First-principles data

Formula & Space group & System & Method & Result \\
\hline
La2PdCoSi4 & Amm2 & at 4 GPa & PBEsol & longest Pd bond length in the first coordination shell 2.474 Å; volumetric strain -3.428 % \\
PdPtSi2 & Pmc2_1, #26 & - & PBE & longest Pd bond length in the first coordination shell 2.940 Å \\
PdPt3Si4 & Amm2 & -1% uniaxial strain along [010] & PBEsol & longest Pd bond length in the first coordination shell 2.539 Å; average transverse strain 0.423 % \\
Nb2Pd3S8 & Pbam, #55 & -2.25% biaxial strain in the (001) plane & PBE & longest Pd bond length in the first coordination shell 2.502 Å; (001) out-of-plane strain 0.390 % \\
Ni2Pd2SiGe3 & Pm, #6 & +1% biaxial strain in the (001) plane & PBEsol & longest Pd bond length in the first coordination shell 2.912 Å; (001) out-of-plane strain -1.142 % \\
ordered PdGe0.5Si0.5 & P2_1/m, #11 & +2.25% uniaxial strain along [010] & PBE & longest Pd bond length in the first coordination shell 3.114 Å \\
RuPdGe2 & P21 & +1.2% biaxial strain in the (001) plane & PBE & longest Pd bond length in the first coordination shell 3.079 Å; (001) out-of-plane strain -1.563 % \\
Fe4RuPd & Cmme, #67 & -1.2% biaxial strain in the (001) plane & PBE & longest Pd bond length in the first coordination shell 3.059 Å; (001) out-of-plane strain 0.916 % \\
Pt3PdGeSi3 & Pm & +1.5% biaxial strain in the (100) plane & PBEsol & longest Pd bond length in the first coordination shell 3.012 Å; (100) out-of-plane strain -1.420 % \\
Ni3Pd & Cmmm, #65 & - & PBEsol & longest Pd bond length in the first coordination shell 2.572 Å \\
Ni2PdPtSi4 & Pm, #6 & +2% biaxial strain in the (001) plane & PBE & longest Pd bond length in the first coordination shell 2.877 Å; (001) out-of-plane strain -2.031 % \\
PdPtGeSi & Pm, #6 & +1% biaxial strain in the (010) plane & PBEsol & longest Pd bond length in the first coordination shell 3.071 Å; (010) out-of-plane strain -1.345 % \\